Computed values

## Pb₇SnSe₄Te₄ (space group Pm)
N12 results
remark: doubtful: it includes the strain energy of another functional's geometry
formation energy per atom: -0.38 eV/atom

## Al₂MgP₂ (space group P6₃/mmc)
MS1 results
formation energy per atom: -0.56 eV/atom

## HgPd₅ (space group C2/m)
PET-OMat-S (machine-learned potential) results
formation energy per atom: -0.08 eV/atom

## MgHgBeS3 (space group P3m1)
DFT (PBEsol) results
formation energy per atom: -0.77 eV/atom

## PbSn₈ (space group I4/mmm)
HSE06 hybrid DFT results
formation energy per atom: 0.15 eV/atom

## GaAg₂ScS₄ (space group C2), C2 order
DFT (PBEsol) results
formation energy per atom: -0.81 eV/atom

## Mo₃ReS₇Se (space group P3m1)
r2SCAN+D3(BJ) results
formation energy per atom: -0.86 eV/atom

## Bi₂Zr₃LuLa₄Sb₂ (space group C2)
DFT (PBEsol) results
formation energy per atom: -0.73 eV/atom

## Co2NiSn (space group P4/mmm)
optB86b-vdW results
formation energy per atom: 0.01 eV/atom

## Rh₂MnTi (space group Pmmm)
PET-OMat-S (machine-learned potential) results
formation energy per atom: -0.56 eV/atom

## KCsSb₃ (space group Fmmm)
TPSS results
remark: doubtful: it includes the strain energy of another functional's geometry
formation energy per atom: -0.37 eV/atom

## Hg₄Pb₂SSe₅ (space group P3m1)
r2SCAN meta-GGA results
formation energy per atom: -0.29 eV/atom

## L10 PdMn (space group P4/mmm)
DFT (PBEsol) results
formation energy per atom: -0.20 eV/atom

## Cu3Ag3Sn2In2 (space group Pm)
DFT (PBEsol) results
formation energy per atom: 0.04 eV/atom

## Y3Pd2Mg7 (space group R-3m)
DFT (PBEsol) results
formation energy per atom: -0.27 eV/atom

## Pd5ZnAl2 (space group Cmmm)
DFT (PBEsol) results
formation energy per atom: -0.75 eV/atom

## Ge4STe3 (space group R3m)
DFT (PBEsol) results
formation energy per atom: -0.13 eV/atom

## Al₅Cu₂Ag₂Rh (space group Cm)
DFT (PBEsol) results
formation energy per atom: -0.31 eV/atom

## Ag₂PdY₃ (space group P4/mmm)
r2SCAN meta-GGA results
formation energy per atom: -0.54 eV/atom

## Pt₃Mo (space group P6₃/mmc)
DFT (PBEsol) results
formation energy per atom: -0.26 eV/atom

## Heusler Co₂MnSb (space group Fm3̄m)
r2SCAN meta-GGA results
formation energy per atom: -0.19 eV/atom

## Hg3Zn3S4Te2 (space group P3m1)
DFT (PBEsol) results
formation energy per atom: -0.34 eV/atom

## CsCl-type FeAl
PET-OMat-S (machine-learned potential) results
formation energy per atom: -0.33 eV/atom
observed: formation enthalpy -50 kJ/mol (B2)

## Ta₆ON₅ (space group I4/mmm)
rMS-RPBEl results
formation energy per atom: -0.80 eV/atom

## TiMoTe₄ (space group P2/m)
GAM results
remark: doubtful: it includes the strain energy of another functional's geometry
formation energy per atom: 0.03 eV/atom

## Li₆LuSe₈ (space group Fm3̄m)
HSE06 hybrid DFT results
formation energy per atom: -0.60 eV/atom

## Ta6PdSn (space group P3)
PET-OMAD-S (machine-learned potential) results
formation energy per atom: -0.11 eV/atom

## BiAu₂LaS₄ (space group P2/m)
r2SCAN meta-GGA results
formation energy per atom: -0.72 eV/atom

## Ga₄CoMn₃Y₂ (space group P4̄m2)
DFT (PBEsol) results
remark: not the ground state
formation energy per atom: -0.32 eV/atom

## CrTa₂ZrC₄ (space group R3m)
DFT (PBEsol) results
formation energy per atom: -0.52 eV/atom

## LuTaN2 (space group P63/mmc)
optB88-vdW results
formation energy per atom: -1.93 eV/atom

## Tl₅MgAu₆Ba₂ (space group Pm)
r2SCAN meta-GGA results
formation energy per atom: -0.42 eV/atom